compound	symmetry	case	functional	remark	result
Sn2Ge5Se2Te5	No. 8	S on the Se site (next to 6 Ge), 1/6 substitution	WC	doubtful: it includes the strain energy of another functional's geometry	ΔE_sub 0.04 eV
LaAg4Zn	F-43m	Zr substituting for La, 1 in 4	HSE06	-	ΔE_sub 1.89 eV
α-As2Te3	C2/m	Ga substituting for As (6-fold site), 1 in 12	r2SCAN+rVV10	doubtful: two programs disagree under rev-vdW-DF2	length of lattice vector a 14.64 Å
ScFeAl5	P4/mmm	-	r2SCAN	doubtful: the average over energy may be far from the value at the Fermi level itself, and can even change the other way	electronic DOS in a window of about ±0.4 eV centered on the Fermi energy 0.411 states/eV per atom
Mg2Ge3O8	No. 186	Zn on the Mg site (4-fold site), 1/4 substitution	r2SCAN	-	length of lattice vector a 5.750 Å; unit cell dimension c 9.304 Å; average distance from the impurity site to the 4 nearest atoms 1.952 Å; volumetric strain based on volume per atom -0.120 %
HgCd2	I4/mmm	(001) surface, 17.3 Å film	LDA	-	calculated bandgap 0.00 eV
Al5Mo	No. 167	Si on the Al site (next to 9 Al and 3 Mo), 1/40 substitution	GAM	-	ΔE_sub -0.17 eV
Nb6Mo	C2/m	(100) surface, 5.1 Å film	SOGGA	-	vacuum work function 4.05 eV
ScIr2NiB	P4/mmm	neutral Sc vacancy, 30-atom cell, from the pure elements	HSE06	doubtful: it includes the strain energy of another functional's geometry	formation energy 6.38 eV
Ni2SiO4	Fd-3m	F substituting for O, 1 in 16	r2SCAN	-	length of lattice vector a 8.101 Å; ⟨dNN⟩ at the dopant site 1.595 Å; volumetric strain based on volume per atom 2.056 %
TiZrMgO5	No. 36	Sb on the Ti site, 1/6 substitution	Hartree-Fock	-	calculated HOMO-LUMO energy gap ΔEHL 8.850 eV
YAuSi	P63mc	(11-20) surface, 10.6 Å film	r2SCAN+D3(BJ)-ATM+SOC	-	vacuum work function 4.10 eV